Computed values

a 6-atom Pt cluster on Si(111), with one CH3 on each top Si atom by r²SCAN+rVV10 (remark: this method missed its lab check; reactions weren't searched for, so a lower one may exist) → energy of a form that breaks surface bonds, relative to the lowest intact form -1.06 eV